Simulation summary

[r²SCAN] Ti3Cu3O [Fd-3m, no. 227], Ag dopant on a Cu site (6-fold site), 1 in 12: average DOS within approximately ±0.4 eV of the Fermi level = 0.846 states/eV per atom
[LDA] Ge15C [P1]: average DOS within approximately ±0.4 eV of the Fermi level = 0.070 states/eV per atom
[PBEsol] HfTi6SiC4 [P-6m2, no. 187], neutral vacant Ti site (site 2 of 3), 48-atom cell: average DOS within approximately ±0.4 eV of the Fermi level = 0.452 states/eV per atom
[r2SCAN-L] HfNb5C4 [P-1, no. 2]: average DOS within approximately ±0.4 eV of the Fermi level = 0.444 states/eV per atom
[PBEsol] BaPt4Si4 [I4/m, no. 87], Sr dopant on a Ba site, 1 in 4: average DOS within approximately ±0.4 eV of the Fermi level = 0.278 states/eV per atom
[HSE06] Sn2Si4CGe5 [R3, no. 146]: average DOS within approximately ±0.4 eV of the Fermi level = 0.043 states/eV per atom, shear modulus (VRH average) = 57.47 GPa, modulus of elasticity (Hill average) = 139.4 GPa, stiffness matrix element C11 = 160.3 GPa, stiffness matrix element C12 = 40.98 GPa, stiffness matrix element C13 = 31.90 GPa
[r2SCAN+SOC] MoCuAl10 [P-1, no. 2], neutral B in an interstitial position, 36-atom cell: average DOS within approximately ±0.4 eV of the Fermi level = 0.420 states/eV per atom
[r²SCAN] ZrTi3V8 [P3m1], Mg substituting for Ti (next to 1 Ti, 12 V and 3 Zr), 1 in 9: average DOS within approximately ±0.4 eV of the Fermi level = 1.495 states/eV per atom